DFT results

Q: What does HSE give for Al3Ca4GaO10 in Cm (remark: doubtful: it includes the strain energy of another functional's geometry)?
A: The energy of mixing from Ca2Ga2O5 and Ca2Al2O5 in the Ima2 structure is -2.107 meV/atom.